Computed values

reactant adduct in the vapor-phase protolysis step Nb(CH3)3Cl2 + CH3OH → Nb(CH3O)(CH3)2Cl2 + CH4, singlet spin state | PW6B95-D3(BJ)//ωB97X-D3(BJ) (remark: not checked against measurements) | H − H(separated reactants) at 298 K: -24.2 kJ mol⁻¹
the reactant complex of the gas-phase protolysis Zr(OH)2F2 + H2O → Zr(OH)3F + HF, singlet | PW6B95-D3(BJ)//ωB97X-D3(BJ) (remark: not checked against measurements) | H − H(separated reactants) at 298 K: -52.8 kJ mol⁻¹
post-reaction complex of the abstraction NiCl2 + SiCl3 → NiCl + SiCl4 in the gas phase, spin multiplicity 2 | r²SCAN-D4//ωB97X-D3(BJ) (remark: not checked against measurements) | H − H(separated reactants) at 298 K: -158.0 kJ mol⁻¹
product complex of the gas-phase protolysis Pt(CH3)3Cp + HI → Pt(CH3)3I + CpH, singlet spin state | PBE0-D3(BJ)//ωB97X-D3(BJ) (remark: not checked against measurements) | H − H(separated reactants) at 298 K: -59.3 kJ mol⁻¹
reactant adduct in the vapor-phase protolysis step Al(C2H5)(NH2)2 + NH3 → Al(NH2)3 + C2H6, singlet spin state | PBE0-D3(BJ)//ωB97X-D3(BJ) (remark: not checked against measurements) | H − H(separated reactants) at 298 K: -79.7 kJ mol⁻¹
reactant adduct in the vapor-phase protolysis step Sc(NH2)Cl2 + NH3 → Sc(NH2)2Cl + HCl, singlet spin state | ωB97M-V//ωB97X-D3(BJ) (remark: not checked against measurements) | H − H(separated reactants) at 298 K: -133.8 kJ mol⁻¹
product complex of the gas-phase protolysis Rh(acac)(cod) + (CH3)3CNH2 → Rh((CH3)3CNH)(cod) + Hacac, singlet; Hacac: acetylacetone (enol), acac: acetylacetonate, cod: 1,5-cyclooctadiene | ωB97M-V//ωB97X-D3(BJ) (remark: not checked against measurements) | H − H(separated reactants) at 298 K: 106.1 kJ mol⁻¹
the product complex of the gas-phase ligand exchange GaF3 + BBr3 → GaBrF2 + BBr2F, singlet | PBE0-D3(BJ)//ωB97X-D3(BJ) (remark: not checked against measurements) | H − H(separated reactants) at 298 K: -132.9 kJ mol⁻¹
Pt(CH3)2(CO)2···CH3 pre-reaction complex for gas-phase abstraction leading to Pt(CH2)(CH3)(CO)2 + CH4, spin multiplicity 2 | ωB97M-V//ωB97X-D3(BJ) (remark: not checked against measurements) | H − H(separated reactants) at 298 K: -18.3 kJ mol⁻¹
entrance-channel complex of the gas-phase abstraction reaction Zr(N(CH3)2)4 + H -> Zr(CH3NCH2)(N(CH3)2)3 + H2, spin multiplicity 2 | ωB97M-V//ωB97X-D3(BJ) (remark: not checked against measurements) | H − H(separated reactants) at 298 K: -38.0 kJ mol⁻¹
reactant-side complex (gas-phase silylation, CuI + SiHCl3 → Cu(SiCl3) + HI), singlet spin state | PBE0-D3(BJ)//ωB97X-D3(BJ) (remark: not checked against measurements) | H − H(separated reactants) at 298 K: -71.5 kJ mol⁻¹
reactant adduct in the vapor-phase protolysis step Rh(OH)2Cl + H2O → Rh(OH)3 + HCl, singlet spin state | PW6B95-D3(BJ)//ωB97X-D3(BJ) (remark: not checked against measurements) | H − H(separated reactants) at 298 K: -63.9 kJ mol⁻¹
reaction intermediate of MoI4 + BCl3 → MoClI3 + BCl2I (ligand exchange, gas phase), spin multiplicity 3, containing both old and new bonds | r²SCAN-D4//ωB97X-D3(BJ) (remark: not checked against measurements) | H − H(separated reactants) at 298 K: 28.2 kJ mol⁻¹
the product complex of the gas-phase abstraction Co(tmeda)Cl2 + OH → Co(CH3N(CH3)CH2CHN(CH3)CH3)Cl2 + H2O, triplet; tmeda: tetramethylethylenediamine | r²SCAN-D4//ωB97X-D3(BJ) (remark: not checked against measurements; spin-contaminated) | H − H(separated reactants) at 298 K: -175.2 kJ mol⁻¹
reactant complex of the gas-phase ligand exchange Ir(EtCp)(CO)2 + Al(CH3)3 → Ir(CH3)(CO)2 + Al(EtCp)(CH3)2, singlet spin state | PBE0-D3(BJ)//ωB97X-D3(BJ) (remark: not checked against measurements) | H − H(separated reactants) at 298 K: -67.0 kJ mol⁻¹
product complex of the gas-phase ligand exchange Zr(N(CH3)2)4 + Al(CH3)3 → Zr(N(CH3)2)3(CH3) + Al(N(CH3)2)(CH3)2, singlet spin state | r²SCAN-D4//ωB97X-D3(BJ) (remark: not checked against measurements) | H − H(separated reactants) at 298 K: -145.1 kJ mol⁻¹
entrance-channel complex of the gas-phase AlH2(C2H5) + BH3 → AlH3 + BH2CH2CH3 exchange reaction, singlet spin state | r²SCAN-D4//ωB97X-D3(BJ) (remark: not checked against measurements) | H − H(separated reactants) at 298 K: -188.8 kJ mol⁻¹
an intermediate of the gas-phase ligand exchange Ti(N(CH3)2)3Cp + AlH3 → TiH(N(CH3)2)3 + AlH2Cp, singlet, with both the old and the new bonds | PBE0-D3(BJ)//ωB97X-D3(BJ) (remark: not checked against measurements) | H − H(separated reactants) at 298 K: -31.8 kJ mol⁻¹
the product complex of the gas-phase protolysis Ta((CH3)3CN)(N(CH3)2)3 + HI → Ta((CH3)3CN)(N(CH3)2)2I + HN(CH3)2, singlet | r²SCAN-D4//ωB97X-D3(BJ) (remark: not checked against measurements) | H − H(separated reactants) at 298 K: -144.8 kJ mol⁻¹
an intermediate of the gas-phase protolysis W(OH)3Br2 + H2O → W(OH)4Br + HBr, doublet, whose only reacting bonds are the old H-O and the new W-O | PBE0-D3(BJ)//ωB97X-D3(BJ) (remark: not checked against measurements; strong spin-orbit coupling is left out) | H − H(separated reactants) at 298 K: -23.6 kJ mol⁻¹
entrance-channel complex of the gas-phase ReCl5 + BH3 → ReHCl4 + BH2Cl exchange reaction, triplet multiplicity | r²SCAN-D4//ωB97X-D3(BJ) (remark: not checked against measurements; strong spin-orbit coupling is left out) | H − H(separated reactants) at 298 K: -30.5 kJ mol⁻¹
reactant complex of the gas-phase protolysis MoHCp(CO)3 + HCOOH → MoH(HCOO)(CO)3 + CpH, singlet spin state | ωB97M-V//ωB97X-D3(BJ) (remark: not checked against measurements) | H − H(separated reactants) at 298 K: -21.1 kJ mol⁻¹
reactant adduct in the vapor-phase protolysis step In(NH2)2Cl + NH3 → In(NH2)3 + HCl, singlet spin state | PBE0-D3(BJ)//ωB97X-D3(BJ) (remark: not checked against measurements) | H − H(separated reactants) at 298 K: -86.3 kJ mol⁻¹
reactant complex of the gas-phase insertion WH2Cp2 + GeH2 → WH(GeH3)Cp2, singlet spin state | ωB97M-V//ωB97X-D3(BJ) (remark: not checked against measurements) | H − H(separated reactants) at 298 K: -89.7 kJ mol⁻¹